Q: What does PBE+D3(BJ) give for In3GaSe3S in P3m1, no. 156 (-1% equibiaxial strain in (0001))?
A: The strain perpendicular to the (0001) plane is 0.634 %.